{"compound": "Si(111), with one H on each top Si atom, after replacing 0.9 H per nm² by Br", "system": "1.15 nm² cell", "method": "r2SCAN+rVV10", "broken backbonds per supercell": 0.0}
{"compound": "rearranged form of bare monoclinic HfO2(001), after replacing 2.8 O per nm² by S", "system": "1.05 nm² surface cell", "method": "r2SCAN+rVV10", "broken backbonds per supercell": 0.0}